Compound	Case	Method	Remark	Result
Cu on Ga's site near the interface of amorphous Al2O3 on amorphous InGa3Zn2O8	0.4 Å into the amorphous InGa3Zn2O8 from interface 1, at a site bonded to 4 O	TASK	one site in one model; a metastable level in HSE06; the glass itself may hold the carrier; includes a wider rearrangement of the stack; involves a charge at which the stack's own anions bond to each other; not converged with the cell's size; an unsure charge correction; a broken-symmetry spin state; its depth differs with its charge	thermodynamic transition level ε(+4/+3) relative to the valence band maximum of amorphous InGa3Zn2O8 0.78 eV
interstitial O near the interface of amorphous HfO2 on amorphous InGa3Zn2O8	0.7 Å into the amorphous HfO2 from interface 1, bonded to 1 O at charge +2, bonded to 2 Hf + 2 Zn at charge -2	HISS	one site in one model; includes a wider rearrangement of the stack; not converged with the cell's size; the same calculation in HSE06 missed its lab check	thermodynamic transition level ε(0/-2) relative to the valence band maximum of amorphous InGa3Zn2O8 2.48 eV